r2SCAN meta-GGA run on Sr2Ru2Al2B (001) in No. 139 finished: surface energy per unit area = 0.32 J/m2